{"compound": "amorphous SiO2 with 4.1 Si-CH3 groups/nm²", "system": "C atom (in a molecule with no bond to the surface; bonded to H and 2 N; C-N 1.32 to 1.36 Å) of intact adsorbed 1,2,4-triazole, adsorbate coverage of 0.69 per nm²", "method": "PBEsol ΔSCF on r2SCAN+rVV10 geometries", "remark": "its lab check passed, but had no case like this; one small patch, and a learned potential made the glass", "C 1s core-electron binding energy (CEBE) from the adsorbate-free substrate's vacuum level on a scale anchored to one measured line [eV]": 290.44}
{"compound": "Ti solute at the (20-21)[1-210] STGB in hcp Ru", "system": "replacing Ru, 1.39 solute atoms per nm²", "method": "r2SCAN + Landauer transport", "remark": "this method missed its lab check on pure metals' clean boundaries; may not be converged", "excess specific resistance relative to the clean boundary [fΩ m²]": 0.091, "area-specific resistance [fΩ m²]": 0.558, "average probability of electron reflection [%]": 45.6, "Landauer–Büttiker conductance per unit area [×10¹⁵ S/m²]": 0.8172}
{"compound": "C dangling bond (backed by three Si, a C adatom over a second-layer C) near the interface of nitrided SiO2 on the polar faces of 4H-SiC", "system": "0.5 Å into the amorphous SiO2 from interface 1, the Si face, (0001), of 4H-SiC against nitrided SiO2, total charge +1, reaction: C-H + H on an anion → bare C + H2", "method": "HISS", "remark": "one path at one site in one model; the bonds that change differ from those named; an end point may not be fully relaxed; more than one step, with one saddle converged; the same calculation in HSE06 missed its lab check", "energy of the transition state relative to the neutral dangling bond alone, H2 in the gas and a hole at the valence edge of 4H-SiC [eV]": -1.87}
{"compound": "the C54 TiSi2(001) / 3.4 F atoms per nm² / C54 TiSi2(001) junction", "system": "listed from the bottom up, close-packed rows parallel, with a the shortest axis and c the longest", "method": "r2SCAN meta-GGA", "remark": "an idealized interface", "net charge per unit area of the F from Bader analysis [e/nm²]": -2.6}
{"compound": "CH3NCH2 adsorbate on CoSi2(111), Si-terminated", "method": "detailed balance with unit sticking on optB88-vdW//rev-vdW-DF2", "remark": "the same calculation in rev-vdW-DF2 missed its lab check on binding energies", "log10 k_des(200 °C) in s⁻¹": 3.4, "log10 k_des(300 °C) in s⁻¹": 6.0, "log10 k_des(400 °C) in s⁻¹": 7.8}
{"compound": "atomic S on the Ir(100) surface", "system": "1.7 S atoms/nm², most stable site", "method": "rev-vdW-DF2", "remark": "the real surface reconstructs, unlike this one", "height of S relative to the top atomic plane of the clean surface [Å]": 1.47, "d_min(S–Ir) [Å]": 2.42, "Bader charge on S [e]": -0.25}
{"compound": "4H-SiC", "system": "interstitial F, most favourable atomic arrangement for each defect charge", "method": "r2SCAN meta-GGA", "remark": "not checked against measurements", "relaxation volume of the defect with charge +1, electron chemical potential at the VBM [Å³]": 10.3, "V_rel (q = +1, E_F = CBM) [Å³]": 10.6, "change in formation energy per unit tensile biaxial strain in the (001) plane for charge state +1 with the Fermi level at the valence band maximum [meV/%]": -93, "minimum ∂E_form/∂ε over orientations, uniaxial tension along [100] with lateral relaxation, charge state +1, Fermi level at E_v [meV/%]": -39, "formation energy change per unit tensile strain under [100] uniaxial stress, highest value over orientations, q = +1, E_F at the valence band maximum [meV/%]": -33}
{"compound": "HfO2/SiO2 on Si(001)", "system": "O atom (bonded to 2 Si at 1.63 to 1.64 Å with an angle of 124°; 1.7 Å into the amorphous SiO2 from the SiO2/HfO2 interface nearest the channel's lower face) in a stack", "method": "HSE06 hybrid DFT", "remark": "one small model of the interface", "oxygen partial atomic charge (IAO scheme, ground state) [e]": -0.91}